First-principles data

| compound | symmetry | functional | result |
|---|---|---|---|
| CsRhSe2O8 | P-3 | DFT (r2SCAN) | density of states effective mass for electrons 13 mₑ; 300 K effective density of conduction-band states N_C 1.2e+21 cm⁻³; spacing of the two lowest CBs 0.05 eV; effective mass (holes) 21 mₑ; hole density-of-states effective mass 25 mₑ; valence band effective density of states N_v at 300 K 3.1e+21 cm⁻³ |
| BaCuInS3 | Cmcm | DFT (r2SCAN) | density of states effective mass for electrons 0.29 mₑ; 300 K effective density of conduction-band states N_C 3.9e+18 cm⁻³; spacing of the two lowest CBs 1.14 eV; effective mass (holes) 2.0 mₑ; hole density-of-states effective mass 3.8 mₑ; valence band effective density of states N_v at 300 K 1.9e+20 cm⁻³ |
| ScCeNa2Cl8 | P2/m | r²SCAN+U | density of states effective mass for electrons 9.3 mₑ; 300 K effective density of conduction-band states N_C 7.1e+20 cm⁻³; energy of the next same-spin conduction band above the lowest conduction band 0.08 eV; energy offset to the CBM of the other spin channel 0.36 eV; hole density-of-states effective mass 22 mₑ; valence band effective density of states N_v at 300 K 2.7e+21 cm⁻³ |
| Zn2PbRb3F9 | P-3m1 | DFT (r2SCAN) | density of states effective mass for electrons 0.53 mₑ; 300 K effective density of conduction-band states N_C 9.6e+18 cm⁻³; spacing of the two lowest CBs 0.86 eV; effective mass (holes) 1.2 mₑ; hole density-of-states effective mass 1.9 mₑ; valence band effective density of states N_v at 300 K 6.5e+19 cm⁻³ |